DFT results

Within phonons alone in PBEsol, with the spins held in order, at 300 K, Li3Mn4Co5Sb4 [P-43m] is found to have a phonon-limited resistivity at 300 K of 23.47 μΩ cm and a phonon-limited mean free path of electrons at 300 K of 9.4 nm.
Y₃Ge₆N₁₁ [P4bm] was studied in r2SCANh, of the electrons alone, at long wavelengths, where its birefringence equals 0.009 and its refractive index equals 2.250.
SmPd4Au4 [I4/mmm] was studied in DFT-r2SCAN, where its resistivity at 300 K equals 7 μΩ cm.
Fe₂SnS₄ [P4̄2m] was studied in Meep, on r2SCAN with the gap of HSE06, where its wire-grid extinction ratio at 193 nm equals 28.4 dB and its wire-grid transmittance at 193 nm equals 32 %.
Within r2SCAN+rVV10, TiNbS₄ [P3̄m1] is found to have a plasma frequency along a of 3.75 eV, a plasma frequency along b of 3.75 eV, a plasma frequency along c of 0.54 eV and a highest plasma frequency of any direction of 3.75 eV.
Within DFT-r2SCAN, Sc₈O₇N [Fm3̄m] is found to have a formation energy of -3.0 eV per atom.
Within DFT-r2SCAN, La₃Ru₄Ir₄B₆ [Fmmm] is found to have a volume of 14 Å³ per atom.
MnFe3O5 [Cmcm] was studied in r2SCAN+U, where its volume equals 10 Å³ per atom.